formula, space group, theory, modulus of elasticity in shear [GPa], Young's modulus [GPa]
RbBa2Bi2O7, I4/mmm, r2SCAN meta-GGA, 54, 137